{"formula": "Li2RhPb", "sg": "F-43m", "case": "(331) surface", "xc": "r2SCAN+rVV10", "E_surf [J/m2]": 1.04}
{"formula": "InP (indium(III) phosphide)", "case": "(2 1 0) surface", "measured": "InP (F-43m): surface energy = 0.86 J/m² ((110) face, fracture surface energy)", "xc": "r2SCAN+rVV10", "E_surf [J/m2]": 1.06}
{"formula": "LaOs2B2", "sg": "Fddd", "case": "(110) surface", "xc": "r2SCAN+rVV10", "E_surf [J/m2]": 2.12}
{"formula": "(1 1 2)-oriented D022 TaNi3 surface", "sg": "I4/mmm, #139", "case": "non-spin-polarized", "xc": "r2SCAN+rVV10", "E_surf [J/m2]": 2.90}
{"formula": "(1 1 1)-oriented LiSc2Ru surface", "sg": "Fm-3m, #225", "xc": "r²SCAN", "E_surf [J/m2]": 1.27}
{"formula": "(11-20)-oriented AlB2-type zirconium diboride surface", "xc": "r2SCAN+rVV10", "E_surf [J/m2]": 3.85}
{"formula": "Y2SbSe", "sg": "P4/mmm", "case": "(110) surface", "xc": "r2SCAN+rVV10", "E_surf [J/m2]": 0.66}
{"formula": "SrAlGeH", "sg": "P3m1", "case": "(0001) surface", "xc": "r2SCAN+rVV10", "remark": "may be polar", "E_surf [J/m2]": 0.93}